Crystal  Case  Functional  Remark  Longest C-C bond length within the adsorbate [Å]  Longest Rh-C bond length within the adsorbate [Å]
Rh(EtCp)(chd) adsorbed on Rh(111) precovered with 7.6 O per nm²  1.57 nm² cell, chd: 1,3-cyclohexadiene  rev-vdW-DF2  the layer rearranges into a lower form than its reference; includes a transfer of charge that depends on the cell, and is probably overstated; the layer has a lower arrangement that the search missed; the search may have missed a lower arrangement of the layer  1.55  2.27